r2SCAN+rVV10 with independent particles and HSE06's gap, at 589 nm gives Tc₂O₇ in Pbca a refractive-index anisotropy Δn at 589 nm (when below the direct energy gap) of 0.120 and an index of refraction at λ = 589 nm (if hν is below the direct bandgap) of 2.31.